- single Mg_ad on bare, dimerized Ge(100) (buckled, p(2×2)), not reacted with the substrate: DFT (PBEsol) (remark: the same calculation in r2SCAN+rVV10 missed its lab check) energy released on adsorbing a free atom from vacuum (positive if exothermic) 1.78 eV
- hydroxylated (-111)-oriented monoclinic HfO2 surface with 2.3 × 10¹⁴ terminal and 2.3 × 10¹⁴ bridging OH per cm², band of the Si-O stretch of O bonded to three Hf and Si (one mode per cell) at the reacting site after the step O-H* + SiCl4 → O-SiCl3* + HCl, A_cell = 1.3 nm²: r²SCAN+rVV10 (remark: not checked against measurements; the product may have lower forms) infrared intensity per cell for polarization perpendicular to the surface 140 km/mol
- reaction CoCp2* → Co(Cp)* + (Cp)* on Co/Si-terminated CoSi(100) precovered with 6.4 Cl per nm², lateral cell area: 1.56 nm²: rev-vdW-DF2 (remark: this method missed its lab check on clean surfaces' barriers; includes a transfer of charge that depends on the cell, and is probably overstated; DFT didn't follow the whole path) intrinsic activation energy of the surface step, from the adsorbed reactant 2.37 eV
- gaseous Pd(NH2)(hfac), name: amido(hexafluoroacetylacetonato)palladium: B2GP-PLYP-D3(BJ)//ωB97X-D3(BJ) electronic energy of the triplet state with respect to the singlet state 0.39 eV
- amorphous oxide with a metal composition of In:Ga:Zn = 4:2:3, Ga atom (with a share of the trapped electrons; neighbours O at 1.89, 1.93 and 1.94 Å; nearest metal Zn at 2.68 Å; 1.66 Å from the defect) at an O vacancy holding one H (charge -1; as H on metal; the missing O was bonded to 1 In, 1 Ga and 2 Zn; nearest metals Ga at 1.7 Å, Zn at 1.9 Å, Zn at 1.9 Å, In at 2.6 Å and Ga at 3.2 Å): r2SCAN meta-GGA (remark: not checked against measurements; a learned potential made the glass; metals trap two of the electrons, and in HSE06 such forms are almost never as stable as charge +1; without the cell's charged background, about 0.2 eV higher per unit of positive charge; with the core hole its sign may differ) Ga 1s BE shift (initial state only) vs. mean Ga BE of the defect-free film 0.32 eV, initial-state chemical shift of the Ga 1s XPS binding energy from the same atom's defect-free value 0.02 eV
- non-crystalline Ga-Zn oxide of metal composition Ga:Zn = 1:2, O atom (of those within 4 Å) whose 1s level changes most at an O vacancy holding one H (charge +1): r²SCAN ΔSCF (remark: not checked against measurements; a learned potential made the glass; without the cell's charged background, about 0.2 eV higher per unit of positive charge; some sites include a lasting rearrangement of the glass) O 1s XPS binding-energy shift from the element's mean in the defect-free film (21-site average) 0.21 eV, O 1s core-level binding energy shift relative to the O average in the defect-free film (minimum over 21 sites) -0.63 eV, O 1s chemical shift with respect to the average O 1s binding energy in the defect-free film, highest of 21 sites 0.92 eV, chemical shift of the O 1s binding energy with respect to its average in the defect-free film, averaged over the 5 O atoms bound to 1 Ga and 2 Zn -0.03 eV, chemical shift of the O 1s binding energy with respect to its average in the defect-free film, averaged over the 10 O atoms bound to 1 Ga and 3 Zn 0.23 eV
- oxygen interstitial near the heterointerface of an amorphous La2O3 film on amorphous SiO2, 3.3 Å inside amorphous La2O3 from interface 1, 3×La + 1×O bonding in charge state 0, 4×La in charge state -2, Fermi level at VBM(a-La2O3), μ referenced to gas-phase O2: HSE06 hybrid DFT (remark: one site in one model; the defect moves or rebonds away from this site; not checked against measurements) defect formation energy E_f for q = -1 1.92 eV
- decomposition of SiBr2Cl* into SiBr2* and Cl* over the Mo/Si-terminated (110) facet of MoSi2 in its tetragonal phase: rev-vdW-DF2 (remark: the saddle has no imaginary mode on a rigid slab) r(Cl···Si) of the scissile bond in the transition structure 3.32 Å, net QTAIM charge on the adsorbate in the transition state -0.76 e, zero-point energy correction to the forward activation energy -0.01 eV
- a CuInP2S6-type monolayer of CuYP2S6, relaxed from a polar start, dipole pointing up: DFT-LDA (remark: not checked against measurements; another form is lower than the polar one) unit-cell parameter 6.072 Å, thickness between the outermost atomic planes 3.35 Å, 2D sheet polarization normal to the plane (positive toward the top) 2.93 pC/m, vacuum-to-vacuum electrostatic potential step (top minus bottom) 0.331 V
- am-SiO2 with a surface OH concentration of 4.1 per nm², Sb atom (in C2H5OSb; bonded to O, and to 2 O of the surface) of the adsorbed product of the step O-H* + O-Sb(OEt)2* → (O)2Sb(OEt)* + EtOH (earlier: Sb(OEt)3 binds at O-H and loses OEt as EtOH), areal coverage of 0.69 per square nanometer: r²SCAN+rVV10 (remark: one small patch, and a learned potential made the glass; the surface is metastable, as it has a lower form; the product may have lower forms) r(Sb-O) 1.93 Å, shortest Sb–O_surf bond distance 1.97 Å, longest Sb–O bond length to the surface 2.00 Å, height h above the top non-H atom of the adsorbate-free slab 0.4 Å
- WO2(C2HO4)(C2O4)(OH)²⁻ ion in water solution, distorted octahedral, singlet, ligand bound by 3 carboxyl O, protonated at carboxyl O; ligand, in any protonation state: oxalate: ωB97M-V/SMD//B3LYP-D4 with no outer waters smallest Wiberg index between tungsten and a coordinated carboxyl oxygen 0.24, highest WBI among the bonds from W to the ligand's carboxyl O atoms 0.47, WBI_min(W–O_oxo) 1.60, maximum tungsten–oxo bond order (Wiberg) 1.68, W-OH bond order (Wiberg) 0.86
- initially bare Mo(100), then modified (added N: 1.3 per nm²), recoil ejection of Mo from the surface, kick along the outward normal to the Mo atom, which has 9 Mo-Mo and 1 Mo-N bonds to the surface and lies 0.60 Å below the highest atom, 0.79 nm² cell at 0 K: r2SCAN meta-GGA average Mo-Mo bond length to the surface before the kick 2.88 Å, d(Mo–N) for the bond to the surface before the kick 2.15 Å, QTAIM charge of the kicked Mo atom prior to the kick 0.21 e, mean Bader charge ⟨q_Mo⟩ of its bonding partners before the recoil 0.07 e, mean Bader charge ⟨q_N⟩ of its bonding partners before the recoil -1.29 e
- otherwise H-passivated (111) surface of Si, band of the antisymmetric deformation of SiH3 bonded to Si (4 modes per cell) at the reacting site after the step Si2H6(g) → SiH3* + SiH3* (at two neighbouring top atoms (bare Si and bare Si)), A_cell = 1.2 nm²: rev-vdW-DF2 (remark: the product may have lower forms) harmonic freq. (intensity-weighted avg.) 902 cm^-1
- m-ZrO2, Ta replacing Zr adjacent to the H interstitial, ground-state structure at each charge state q: DD-r²SCAN (remark: not checked against measurements) relaxation volume of the defect with charge 0 -3.3 Å³, rate of change of formation energy with (001) in-plane biaxial tensile strain at charge 0 0 meV/%, slope of defect formation energy vs. axial tensile strain, uniaxial stress in the [100] direction, q = 0 9 meV/%
- cubic SrTiO3 (Pm-3m) doped with Nb on 3.7% of the Ti sites (6.2×10²⁰ cm⁻³), regularly spaced neutral dopants, constrained to the pristine r2SCAN cell, no SO coupling: r2SCAN meta-GGA (remark: the same calculation in HSE06 missed its lab check; forms that distort the whole host were lower) m*_opt (undoped host, rigid bands, same electron concentration) 0.714 m0, unscreened plasma energy of the undoped host in the rigid-band approximation at the same electron concentration 1.10 eV
- wurtzite GaN in P6_3mc, Be replacing Ga adjacent to In replacing Ga, charge 0, spin 1/2, about C1 symmetry, nucleus: Ga with 4 N at 1.93 to 1.95 Å, 1.94 Å from the atom with the most spin: r²SCAN on HSE06 geometries ⁶⁹Ga quadrupole coupling constant 13.5 MHz, local spin population from Voronoi analysis -0.006 electrons
- 4H-SiC, Be replacing Si adjacent to Be replacing Si, ground-state structure at each charge state q: HSE06 hybrid DFT (remark: not checked against measurements) ΔEf (q = 0) at a hydrostatic volume change ΔV/V0 = -1.5% -18 meV, ΔEf (q = 0) at a hydrostatic volume change ΔV/V0 = +1.5% 4 meV, formation enthalpy change of the defect in charge state 0 with uniaxial loading along [100] to -1% strain, preferred orientation -82 meV, formation enthalpy change of the defect in charge state 0 with uniaxial loading along [100] to +1% strain, preferred orientation -16 meV
- wurtzite AlN in P63mc, P on N's site, net spin 1 μB at charge +1 and 0 μB at charge 0: DD-r²SCAN (remark: such barriers missed their lab check, and real ones can be far lower) nonradiative hole capture barrier in the Marcus approximation, charge state 0 before capture 0.10 eV
- w-Al0.67Sc0.33N(0001) capacitor (Mo(110) electrodes, shorted, V = 0), 8 cation planes thick, ordered alloy with zigzag chains of the rarer cation, bcc Mo strained to fit the film, single domain, with Si in place of all the outermost cations at its top interface, polarized away from the top interface: TASK on r²SCAN+rVV10 geometries (remark: the same calculation in HSE06 missed its lab check; an interface reacted) φBn at the interface where P points from the electrode into the film 1.23 eV, electron injection barrier at the electrode to which the polarization points 1.72 eV, hole barrier Φh at the interface with negative bound polarization charge 2.59 eV, Φp (P pointing toward the interface) 2.10 eV
- InSb:S (F-43m, N_S = 9.0×10²⁰ cm⁻³, 6.25% of Sb sites), periodic dopant array, charge state q = 0, cell fixed to the undoped r2SCAN+rVV10 lattice, no SOC: r2SCAN meta-GGA (remark: not checked against measurements) unfolded-band spectral weight at kF 68 %, projection of the band onto S atoms at the Fermi surface 5.1 %, projected weight of the undoped band on the atom to be replaced, at the Fermi surface 2.9 %
- amorphous oxide with a metal composition of In:Ga:Zn = 10:1:1, In atom (bonded to 5 O; 2.49 Å from the defect) at an O vacancy holding one H (charge +1; as H on metal; the missing O was bonded to 4 In; nearest metals In at 2.0 Å, In at 2.5 Å, In at 2.6 Å, In at 3.4 Å and In at 4.2 Å): r2SCAN meta-GGA (remark: such values missed their lab check, which had only other elements; a learned potential made the glass; the sign means little, as η is near 1) indium-115 quadrupolar coupling C_Q -192 MHz, asymmetry ηQ of the quadrupole coupling tensor 0.94
- β-Si3N4(0001) with 6.0 NH2 and 6.0 NH per nm², reaction N-H* + SnMe4 → N-SnMe3* + CH4 (first ligand exchange), 1.50 nm² cell: RPBE//r²SCAN+rVV10 (remark: r2SCAN+rVV10 missed its lab check on barriers) intrinsic activation energy (adsorbed state to transition state) 2.27 eV, ΔE‡ relative to separated reactants 2.57 eV, transition-state energy relative to the adsorbed products 2.41 eV, effective activation barrier E_eff (maximum height of any state above any preceding state, desorption included) 2.57 eV
- orthorhombic Mo2C in Pbcn, uniaxial tension along [100] in the ζ-Fe2N-type cell (a < c < b), remaining stress components fully relaxed: RPBE tensile Cauchy stress σ at a strain of 14% 22.3 GPa, tensile Cauchy stress σ at a strain of 15% 22.2 GPa, tensile Cauchy stress σ at a strain of 15.3% 21.2 GPa, tensile Cauchy stress σ at a strain of 15.6% 20.6 GPa, tensile Cauchy stress σ at a strain of 16.2% 20.3 GPa, tensile Cauchy stress σ at a strain of 17.5% 20.4 GPa
- zinc-blende GaP in F-43m, P-site vacancy adjacent to the H interstitial, charge -1, spin 1/2, about Cs symmetry, nucleus: P with 4 Ga at 2.35 to 2.40 Å, 2.4 Å from the atom with the most spin: DD-PBE0 on HSE06 geometries (remark: the isotropic part lacks core polarization) ³¹P Fermi contact hyperfine constant 192 MHz, ³¹P dipolar HFC A_dip (A∥ = A_iso + 2A_dip) 19.4 MHz
- clean C54-TiSi2(001), surface Ti atom (bonded to H and 8 Si, and to C of the adsorbate; level with the adsorbate-free surface's top heavy atom; one of 2 alike) beside intact adsorbed Ti(OiPr)4, areal coverage of 0.64 per square nanometer: r²SCAN+rVV10 (remark: the thin slab distorts; the surface is metastable, as it has a lower form) r(Ti-H) 2.15 Å, minimum bond distance r_min(Ti–Si) 2.55 Å, maximum Ti–Si bond length 2.86 Å, titanium–carbon bond distance to the adsorbate 2.73 Å
- gaseous Al(SiCl3)Cl2, name: dichloro(trichlorosilyl)aluminium: binary-encounter-Bethe (BEB) theory on G0W0 levels//ωB97X-D3(BJ) (remark: not checked against measurements) total electron impact ionisation cross-section at 100 eV 20.9 Å², total electron impact ionisation cross-section at 200 eV 15.9 Å², total electron impact ionisation cross-section at 500 eV 8.97 Å², total electron impact ionisation cross-section at 1000 eV 5.35 Å²
- N_O near the a-HfO2/a-In3GaZn2O8 interface, 0.5 Å from interface 1 in a-HfO2, coordinated by 2 Hf, 1 In and 1 Zn: TASK (remark: one site in one model; shallow levels aren't counted; includes a wider rearrangement of the stack; a more oxidized form may be more stable) stable charge state at the VBM of amorphous In3GaZn2O8 5 e, q(EF = E_CBM), a-In3GaZn2O8 -1 e
- layered hexagonal (held flat) ZnO with Ca on 41.7% of the cation sites, stress-free, one quasi-random Zn28Ca20O48 cell: DFT (PBEsol) (remark: not checked against measurements) a-axis lattice parameter 3.636 Å, c 4.618 Å
- N in place of O with additional H near the interface of amorphous SiO2 atop amorphous InGaZnO4 in model 2, within non-crystalline InGaZnO4, 1.5 Å from interface no. 1: r2SCAN meta-GGA (remark: one site in one model; shallow levels aren't counted; the passivant doesn't stay bonded at the defect; a nearby site is lower; a lower state of another sort isn't counted; includes a wider rearrangement of the stack; a more oxidized form may be more stable; its depth differs with its charge) stable charge state at the VBM of amorphous InGaZnO4 6 e
- B_1 on Pd(100): DFT (PBEsol) (remark: not checked against measurements) adatom adsorption energy, E_ads = E(slab+atom) − E(slab) − E(atom) -8.390 eV
- W-site Mg at the symmetric tilt grain boundary with (112) boundary plane and [1-10] tilt axis in C11b WSi2, W-site substitution at the loosest site, GB area per solute 0.82 nm²: r2SCAN meta-GGA (remark: not checked against measurements) E_seg relative to a substitutional site in bulk WSi2 (negative if bound) -1.27 eV
- Ni_i in amorphous Y2Si2O7, charge state -1, EF at midgap, averaged over the lowest-energy site of each cell: PBEsol on r²SCAN geometries (remark: not checked against measurements; a learned potential made the glass) formation energy in the Ni-rich limit (bulk Ni reference) 3.06 eV, solution energy relative to an isolated Ni atom -2.40 eV